Simulation summary

a-InGaZnO4 cooled at a rate of 3 × 10¹² K/s, In atom (with a share of the trapped electrons; neighbours O at 2.07, 2.10 and 2.36 Å; nearest metal In at 2.93 Å; 1.79 Å from the defect) at an O vacancy holding one H (charge -1; as H on metal; the missing O was bonded to 2 In and 1 Zn; nearest metals In at 1.8 Å, In at 1.8 Å, Zn at 2.0 Å, Ga at 3.0 Å and Ga at 3.4 Å); HSE06 on r2SCAN geometries (remark: such values missed their lab check, which had only other elements; a learned potential made the glass; metals trap two of the electrons, and in HSE06 such forms are almost never as stable as charge +1); nuclear quadrupole interaction constant C_Q(¹¹⁵In) 408 MHz; EFG tensor asymmetry 0.73